First-principles data

KLiNp2Br8 [P-1] by r²SCAN+rVV10 → sizes of spin moments (with spin-orbit coupling, Np) 3.61 μB, net spin moment (with spin-orbit coupling) 7.76 μB per formula unit
F2O6P2U [No. 164] by r²SCAN+rVV10 → electron density of states mass 15 m_e, effective density of conduction states at 300 K 1.4e+21 per cm³, distance to the next conduction band of its spin 0.05 eV, hole mass 22 m_e, hole density of states mass 18 m_e, effective density of valence states at 300 K 1.9e+21 per cm³
BaMn2TiSi2O10 [P21/m] by HSE06 hybrid DFT → calculated least direct gap 1.79 eV
Bi4Ti3O12 (bismuth titanate) [No. 9] by r²SCAN shifted to the HSE06 gap → refractive index at 589 nm (at 18° from c) 2.45, refractive index at 589 nm (at 18° from a) 2.46, refractive index at 589 nm (along b) 2.51; vs expt.: Bi4Ti3O12 (phase not stated): refractive index = 2.6725 (at 589 nm)
AmK3O6Sb2 [No. 164] by r²SCAN shifted to the HSE06 gap → onset of direct absorption at 1 per μm 3.02 eV, calculated onset above band gap 0.24 eV, onset of direct absorption at 10 per μm 3.07 eV, direct absorption at 589 nm 0.00 per μm, efficiency of an ideal solar cell 0.5 μm thick by direct absorption 2.0 %
Al2Au4La3 [No. 12] by r2SCAN meta-GGA → calculated band gap 0.00 eV
CdCsCuS2 [No. 67] by r²SCAN+rVV10 shifted to the HSE06 gap → refractive index at 589 nm (along a) 2.27, refractive index at 589 nm (along b) 2.21, refractive index at 589 nm (along c) 2.27
Zr5CuPb3 [P63/mcm] by r2SCAN meta-GGA → elastic constant (C11) 208 GPa, elastic constant (C12) 76.7 GPa, elastic constant (C13) 55.6 GPa, elastic constant (C33) 197 GPa, elastic constant (C44) 61.8 GPa
KNpF6 [Fm-3m] by r²SCAN shifted to the HSE06 gap → onset of direct absorption at 10 per μm 6.70 eV, direct absorption at 589 nm 0.00 per μm, efficiency of an ideal solar cell 0.5 μm thick by direct absorption 0.0 %
C7H10CoN2O11 [P-1] by r²SCAN+U+rVV10 → mean Bader charge (N) 0.31 e, mean Bader charge (H) 0.54 e, mean Bader charge (Co) 1.49 e, mean Bader charge (C) 0.46 e, mean Bader charge (O) -0.98 e
Am2CoO14S2Te2 [No. 2] by r²SCAN+U → distance to the next valence band of its spin 0.02 eV, distance to the valence top of the other spin 1.04 eV
BrN2Sr2 [No. 15] by r²SCAN shifted to the HSE06 gap → onset of direct absorption at 10 per μm 1.23 eV, efficiency of an ideal solar cell 0.5 μm thick by direct absorption 26.1 %
AlAs3CsH5O12 [No. 9] by HSE06 hybrid DFT → calculated least direct gap 5.76 eV, calculated band gap with spin-orbit coupling 5.76 eV
Rb2Hg3Br8 [C2/m] by r²SCAN+rVV10 shifted to the HSE06 gap → refractive index at long wavelengths 1.87, electronic permittivity 3.49, refractive index at 589 nm 1.93, birefringence at long wavelengths 0.216, birefringence at 589 nm 0.243, Abbe number 18
NiSbSr [No. 187] by r²SCAN+rVV10 → plasma frequency 4.16 eV, rms Fermi velocity 4.94 ×10⁵ m/s, resistivity times mean free path 15.6 ×10⁻¹⁶ Ω m², lowest plasma frequency 1.90 eV, highest plasma frequency 4.91 eV, resistivity times mean free path along best axis 12.0 ×10⁻¹⁶ Ω m²
CrIr5Ti6 [No. 65] by r2SCAN meta-GGA → mean Bader basin volume (Ti) 9.0 Å³, mean Bader basin volume (Cr) 13.9 Å³, mean Bader basin volume (Ir) 21.4 Å³
Cs2GeCl4 [I4/mmm] by r²SCAN+rVV10 → electrons per atom (filled shells, Cs 5p) 6.0, band centre from the valence band top (filled shells, Cs 5p) -8.26 eV, electrons per atom (filled shells, Ge 4s) 1.9, band centre from the valence band top (filled shells, Ge 4s) -6.69 eV, electrons per atom (filled shells, Ge 4p) 1.6, electrons per atom (filled shells, Cl 3p) 5.6
PtF5 [P21/c] by r²SCAN+rVV10 → formation energy -1.33 eV per atom
Pt2ScZr [No. 38] by r2SCAN meta-GGA → states at the Fermi level per eV per atom of its element (Sc 3d) 0.67, states at the Fermi level per eV per atom of its element (Zr 4d) 0.81, states at the Fermi level per eV per atom of its element (Pt 5d) 0.12
F6FeY [No. 225] by HSE06 hybrid DFT → sizes of the largest moments within atomic spheres (Fe) 4.16 μB
F4InSc [No. 15] by r2SCAN meta-GGA → mean Bader charge (Sc) 2.27 e, mean Bader charge (In) 0.92 e, mean Bader charge (F) -0.80 e
GaPt7 [No. 225] by r2SCAN meta-GGA → states at Fermi level with spin-orbit coupling 1.07 per eV per atom
Ag6F12Nb [No. 148] by r2SCAN meta-GGA → log moment slope with log volume 0.00, hydrostatic bulk modulus 44.5 GPa
Al2GeH2O6 [No. 15] by HSE06 hybrid DFT → calculated least direct gap 6.37 eV, calculated band gap with spin-orbit coupling 6.31 eV